Crystal; Space group; Case; Method; Result
TaNbInC; P-3m1; -; PBEsol+DMFT; "largest persistent d-electron local moment in the paramagnet 0.061 μB; instantaneous d-shell moment (maximum over sites) 1.701 μB; quasiparticle mass renormalization 1.039"
Co10NiPtAl4; Imm2; -; PBEsol+DMFT; "largest persistent d-electron local moment in the paramagnet 0.577 μB; instantaneous d-shell moment (maximum over sites) 1.522 μB; quasiparticle mass renormalization 1.878"
Sr2Mn4PbSi3; Amm2; fixed Sr2Mn4Si3Ge cell; PBEsol+DMFT; "largest persistent d-electron local moment in the paramagnet 1.989 μB; instantaneous d-shell moment (maximum over sites) 2.655 μB"
Ru2CuAl6; C2/c; -; PBEsol+DMFT; "largest persistent d-electron local moment in the paramagnet 0.067 μB; instantaneous d-shell moment (maximum over sites) 1.347 μB; quasiparticle mass renormalization 1.066"
Mn2CoIn; F-43m; (001) in-plane biaxial strain of +2.4%; PBEsol+DMFT; "largest persistent d-electron local moment in the paramagnet 3.338 μB; instantaneous d-shell moment (maximum over sites) 3.544 μB"
Sc3VC2P2; P-3m1; -; PBEsol+DMFT; "largest persistent d-electron local moment in the paramagnet 0.228 μB; instantaneous d-shell moment (maximum over sites) 1.774 μB; quasiparticle mass renormalization 1.116"
MnS; P42/mnm; at 2.5 GPa; PBEsol+DMFT; "largest persistent d-electron local moment in the paramagnet 4.570 μB; instantaneous d-shell moment (maximum over sites) 4.615 μB"
CoAl3; P63/mmc; -; PBEsol+DMFT; "largest persistent d-electron local moment in the paramagnet 0.057 μB; instantaneous d-shell moment (maximum over sites) 1.310 μB; quasiparticle mass renormalization 1.115"